Simulation summary

tetragonal Ba4SrO5 (I4/m) was studied in DFT (r2SCAN), where its formation energy per atom equals -2.79 eV per atom.

Within LAK, PbB2HfSe6 (R-3) is found to have a formation energy per atom of -0.56 eV per atom.

Within RPA@r2SCAN, rhombohedral NaScS2 (R3m) is found to have a formation energy per atom of -2.07 eV per atom.

Within PET-MAD-S 1.6 (machine-learned potential), Mo2W5 (R-3m) is found to have a formation energy per atom of 0.00 eV per atom.